Computed values

r²SCAN+rVV10 gives BaNa<sub>2</sub>Se<sub>2</sub> (Pnma, no. 62) a theoretical band gap of 2.84 eV.

HSE06 predicts that BaO<sub>4</sub>W (I4<sub>1</sub>/amd, no. 141) has a theoretical band gap of 6.16 eV.